Simulation summary

## TaFe5 in #216
r²SCAN results
total DOS at the Fermi energy calculated with SOC: 0.60 per eV per atom
E_coh (SOC): 5.13 eV/atom